{"compound": "orthorhombic Rb3ScP2", "space_group": "Ibam, #72", "method": "r2SCAN meta-GGA", "mean energy of the longitudinal polar phonons [meV]": 23}
{"compound": "B1 BaO", "method": "r2SCAN meta-GGA", "mean energy of the longitudinal polar phonons [meV]": 50}
{"compound": "rhombohedral TlAlO2", "space_group": "R32, #155", "method": "r2SCAN meta-GGA", "mean energy of the longitudinal polar phonons [meV]": 35}
{"compound": "tetragonal LiCaN", "space_group": "P42/mmc, #131", "method": "r2SCAN meta-GGA", "mean energy of the longitudinal polar phonons [meV]": 60}
{"compound": "rhombohedral FrGeCl3", "space_group": "R3m, #160", "method": "r2SCAN+rVV10", "mean energy of the longitudinal polar phonons [meV]": 24, "static permittivity behind the polarons": 9.8}
{"compound": "wurtz-stannite Li2CdGeO4", "method": "r2SCAN meta-GGA", "mean energy of the longitudinal polar phonons [meV]": 67}
{"compound": "monoclinic NaHg2ScO4", "space_group": "C2/m, #12", "method": "r2SCAN meta-GGA", "mean energy of the longitudinal polar phonons [meV]": 60, "electronic permittivity behind the polarons": 4.58, "static permittivity behind the polarons": 10.1}
{"compound": "CsGeCl3", "space_group": "Cmc21", "method": "r2SCAN+rVV10", "mean energy of the longitudinal polar phonons [meV]": 25, "static permittivity behind the polarons": 11.4}
{"compound": "ilmenite-type ZnGeO3", "method": "r2SCAN meta-GGA", "mean energy of the longitudinal polar phonons [meV]": 71}
{"compound": "anatase TiO2", "space_group": "I41/amd, #141", "method": "r2SCAN meta-GGA", "mean energy of the longitudinal polar phonons [meV]": 97}
{"compound": "orthorhombic SiN", "space_group": "Cmc21, #36", "method": "r2SCAN meta-GGA", "mean energy of the longitudinal polar phonons [meV]": 106}
{"compound": "rhombohedral ZnBe2N2", "space_group": "R-3m, #166", "method": "r2SCAN meta-GGA", "mean energy of the longitudinal polar phonons [meV]": 75, "electronic permittivity behind the polarons": 6.36, "static permittivity behind the polarons": 11.5}
{"compound": "Li2ZrN2", "space_group": "P-3m1", "method": "r2SCAN meta-GGA", "mean energy of the longitudinal polar phonons [meV]": 73, "electronic permittivity behind the polarons": 6.81, "static permittivity behind the polarons": 36.1}
{"compound": "orthorhombic Sr2CaP2", "space_group": "Cmc21, #36", "method": "r2SCAN meta-GGA", "mean energy of the longitudinal polar phonons [meV]": 31}